Calculated properties

Task: estimate the HSE result for bromine on the oxygen site in bixbyite In₂O₃ (charge +2, spin 1/2, about C1 symmetry).
Answer: net spin on all the Br atoms 0.22 electrons, net spin on all the In atoms -0.01 electrons and net spin on all the O atoms 0.79 electrons